Relaxed structures from a DFT study of the gas-phase protolysis Ga(CH3O)2F + CH3OH → Ga(CH3O)3 + HF

They can include metastable forms and fragments. Learned potentials proposed many of the starting structures.

A free molecule (2 C, 1 F, 1 Ga, 6 H and 2 O atoms, singlet), relaxed in ωB97X-D3(BJ):
12
pbc="F F F"
Ga 0.019 -0.007 -0.021
C 2.188 0.395 1.665
H 2.895 -0.409 1.93
H 2.718 1.359 1.73
H 1.371 0.397 2.407
O 1.727 0.197 0.333
C -2.013 -0.396 -1.872
H -2.606 -0.387 -0.942
H -2.192 -1.353 -2.389
H -2.372 0.421 -2.52
O -0.618 -0.239 -1.642
F -1.119 0.021 1.321

The reactants' complex (3 C, 1 F, 1 Ga, 10 H and 3 O atoms, singlet), relaxed in ωB97X-D3(BJ):
18
pbc="F F F"
Ga 0.054 0.448 -0.567
C 0.522 2.062 1.65
H 0.511 3.088 1.238
H 1.144 2.074 2.562
H -0.512 1.804 1.944
O 1.072 1.139 0.73
C -2.552 -0.097 -1.342
H -2.456 -1.19 -1.486
H -3.601 0.115 -1.071
H -2.345 0.391 -2.312
O -1.71 0.373 -0.308
F 0.623 0.564 -2.255
C 1.638 -1.879 0.57
H 1.004 -1.807 1.461
H 2.504 -1.213 0.691
H 1.952 -2.921 0.417
O 0.824 -1.458 -0.546
H 1.327 -1.493 -1.374
